First-principles data

| formula | functional | remark | result |
|---|---|---|---|
| D019 Ti3Al(0001) on top of rhombohedral Bi(0001) | r2SCAN+rVV10 | - | work of separation 1.54 J/m^2; shortest film–substrate distance 2.78 Å; contact potential difference Φ(Ti3Al) − Φ(Bi) 0.00649 eV |
| P-1 Nb2Se9(001) on I4/mcm Ba3TiS5(001) | r2SCAN+rVV10 | - | work of separation 0.888 J/m^2; shortest film–substrate distance 2.20 Å; potential step due to the interface dipole 1.89 eV |
| Fm-3m LiBr(100) on F-43m ThNiSn(110), fit 2 | r2SCAN+rVV10 | - | work of separation 0.631 J/m^2; shortest film–substrate distance 2.66 Å; potential step due to the interface dipole -0.300 eV |
| polar orthorhombic ZrO2(110) on top of monoclinic ScNbO4(110) | r2SCAN+rVV10 | - | work of separation 3.39 J/m^2; shortest film–substrate distance 2.00 Å; potential step due to the interface dipole -0.694 eV |
| Tl(0001) on a Mo2N(100) (anti-anatase type) substrate | r2SCAN+rVV10 | - | work of separation 1.69 J/m^2; work of adhesion W_ad (at most 2γ_metal) 0.938 J/m^2; wetting angle 0 degrees; separation between the metal and substrate slabs 2.55 Å |
| delafossite PtCoO2(01-12) on top of rhombohedral LiPb(11-20) | r2SCAN+rVV10 | - | work of separation 2.07 J/m^2; shortest film–substrate distance 1.93 Å; contact potential difference Φ(PtCoO2) − Φ(LiPb) 1.21 eV |
| tetragonal RbAgO(100) on top of cubic ZnSe(110) | r2SCAN+rVV10 | - | work of separation 0.495 J/m^2; shortest film–substrate distance 1.90 Å; potential step due to the interface dipole -2.56 eV |
| tetragonal WSi2(001) on top of bixbyite Lu2O3(100) | r2SCAN+rVV10 | this method failed a lab check: work of separation | work of separation 1.62 J/m^2 |